Simulation summary

Formula & Space group & System & Method & Result \\
\hline
VTaCSi & R3m & - & DFT (PBE) & mean density of states in a window of roughly ±0.2 eV centred on EF 0.898 states/eV per atom; mean Fermi velocity ⟨vF⟩ 3.482 10⁵ m/s \\
ZrWN2 & P-3m1 & - & PW91 & mean density of states in a window of roughly ±0.2 eV centred on EF 0.278 states/eV per atom; mean Fermi velocity ⟨vF⟩ 3.986 10⁵ m/s \\
WVO4 & Cmmm & +2% biaxial strain parallel to (001) & DFT-LDA & mean density of states in a window of roughly ±0.2 eV centred on EF 0.531 states/eV per atom; elastic strain energy 13.66 meV per atom; mean in-plane stress (negative in compression) 11.18 GPa \\
Sr2Mn2O5 & P4/mmm & no spin & DFT-LDA & mean density of states in a window of roughly ±0.2 eV centred on EF 0.830 states/eV per atom; E − EFM (FM-initialized reference) 431.4 meV per Mn atom \\